* Y5Ir3 (P63/mcm), r2SCAN structure: HSE06 + Boltzmann transport with a constant mean free path (remark: not checked against measurements; the structure isn't fully relaxed) Δρ_⊥/ρ_0 (orbital, averaged over three axes, Bλ = 100 T·nm) 3.7 %, Δρ_⊥/ρ_0 (orbital, averaged over three axes, Bλ = 1000 T·nm) 83 %, orbital Δρ_∥/ρ_0 averaged over three axes at Bℓ = 100 T·nm 2.0 %, orbital Δρ_∥/ρ_0 averaged over three axes at Bℓ = 1000 T·nm 25 %
* amorphous Ga2O3, O atom (bonded to 3 Ga at 1.87 to 1.97 Å) (the highest in coupling of 3 such), no defects, quench #2: LAK on r2SCAN geometries (remark: such values missed their lab check; a learned potential made the glass) nuclear quadrupole coupling constant C_Q of ¹⁷O 5.74 MHz
* adsorbate-free TiN(100), ordered monolayer of the phosphonic acid C4H11O3P (R-PO(OH)2 → RPO3H* + ½ H2, R = butyl), 3.2 × 10¹⁴ molecules/cm², 2 per cell: rev-vdW-DF2 (remark: this kind of calculation missed its lab check) adlayer thickness from the outermost atom of the uncoated surface to that of the adsorbates, disregarding hydrogen 5.8 Å
* elementary step Ta(NH3)I3* → Ta(NH2)(HI)I2* on the N termination of ε-TaN(10-11): optB88-vdW//rev-vdW-DF2 (remark: the same calculation in rev-vdW-DF2 missed its lab check; only an estimate, as no saddle converged) energy barrier for the surface reaction from the adsorbed initial state 2.30 eV
* amorphous HfO2 with 6.7 OH/nm², reaction O-H* + HfCl4 → O-HfCl3* + HCl at a full inhibitor layer of butylamine (bound by BuNH2 + OH* → C4H10N* + H2O; 4.2 per nm²), less one molecule per cell,, cell footprint 1.19 nm², gas pressure set to 10 Pa: transition-state theory on HSE06-D3(BJ)//r2SCAN+rVV10 (remark: not checked against measurements; an unconfirmed saddle; one patch of a glass that a learned potential made; with estimated vibrations) Arrhenius activation energy for reaction from the adsorbed state (250 °C) 1.14 eV, log10 k_fwd (k_fwd in s⁻¹, adsorbed reactant) at 250 °C 2.2, log10 k_r (reverse reaction, k_r in s⁻¹) at 250 °C 11.6, log10 of the reaction probability at 250 °C 0.0
* Si(001)-(2×1) surface covered with adsorbed hydrogen, band of the wag of SiH2 bonded to two Si (2 modes per cell) at the reacting site before the step H* + H* → H2(g) (with one atom from each of two neighbouring top atoms that aren't dimerised (SiH-H and SiH-H); each site atom also has an outer H), simulation cell of 2.4 nm²: rev-vdW-DF2 (remark: not checked against measurements) IR intensity per cell with the field normal to the surface 0.0 km/mol
* the reaction COH* → CO* + H* on Ni(111): rev-vdW-DF2 (remark: this method missed its lab check) energy barrier for the surface reaction from the adsorbed initial state 0.97 eV
* the gas-phase dissociation Te(tBu)⁻ → Te + tBu⁻: ωB97M-V//ωB97X-D3(BJ) (remark: not checked against measurements) 0 K dissociation energy 3.89 eV
* α-cristobalite SiO2(101) with 4.9 Q³ silanols/nm², Nb atom (bonded to 5 F, and to O of the surface) of intact adsorbed NbF5, surface coverage 0.61 nm⁻²: r2SCAN ΔSCF on r2SCAN+rVV10 geometries (remark: its lab check passed, but had no case like this; its calibration, in a metal, may not carry over; less sure, as electrons probably drifted into a level that the hole pulls down; less sure for a transition metal in a compound) Nb 3d5/2 core-electron binding energy (CEBE) from the adsorbate-free substrate's vacuum level on a scale anchored to one measured line 215.89 eV
* CuAl (C2/m), (100)-oriented surface, outer planes as cut: Al/Al/Cu/AlCu at depths of 0.0/0.3/0.5/1.5 Å, axes: 12.1 × 4.1 × 6.9 Å: r2SCAN+rVV10//rev-vdW-DF2 (remark: not checked against measurements) surface energy γ (at mid-range chemical potentials) 1.83 J m⁻²
* gas-phase dissociative ionization e⁻ + OsMe2 → OsMe + CH3⁺ + 2 e⁻: B2GP-PLYP-D3(BJ)//ωB97X-D3(BJ) (remark: not checked against measurements) thermodynamic energy threshold E_thr at 0 K 12.48 eV
* gaseous TeHMe, name: hydrido(methyl)tellurium: ωB97M-V//ωB97X-D3(BJ) (remark: not checked against measurements; the ion is at best metastable) adiabatic electron affinity (anion is a weakly bound complex of fragments) -0.11 eV, vertical detachment energy of the anion (weakly bound fragments) 2.06 eV
* Ca2Pd3Ge (R-3m): r2SCAN (remark: not checked against measurements) electron-phonon coupling parameter 0.193, transport electron-phonon coupling constant λ_tr along a 0.189, transport electron-phonon coupling constant λ_tr along c 0.214, ω_log 13.4 meV
* anatase TiO2 co-doped with 2 Zn and 4 Ta on Ti sites per 12 formula units, energetically most favorable arrangement found, stress-free (P-1), referred to the ideal anatase cell with a ≤ b: PBEsol on r2SCAN+rVV10 geometries (remark: this method missed its lab check) high-frequency dielectric constant along a 5.90, ε_∞ along b 5.91, ε^∞_cc 5.39
* otherwise bare Si(001)-2×1 with one Sn atom in the nearest like top site that isn't bonded to the site, reaction Cl* + H* → HCl(g) (recombinative desorption) at the two atoms of one dimer (Si-Cl and Si-H), surface supercell of 2.36 nm²: RPBE//r2SCAN+rVV10 (remark: r2SCAN+rVV10 missed its lab check on barriers; no saddle was found) activation energy E_a 2.27 eV
* bare Mo(110), C atom (in CH3Al; bonded to 3 H and Al) of reacted AlHMe2 (split into CH3Al (on Mo), H (on Mo) and CH3 (on Mo)), coverage 0.89 per nm²: r2SCAN ΔSCF on r2SCAN+rVV10 geometries (remark: its lab check passed, but had no case like this; other products may be lower; a charge-transfer final state, so the main line may lie higher) C 1s core-level binding energy relative to E_F (calibrated against one experimental peak) 283.29 eV